Simulation summary

Crystal; Space group; Theory; Result
tetragonal La3Sn2; P4/mbm, No. 127; r²SCAN; total spin mag. moment incl. SO coupling 0.88 μB per formula unit
trigonal TlSrMnCl6; P-3, No. 147; r2SCAN+U+rVV10; average electron effective mass 2.60 m_e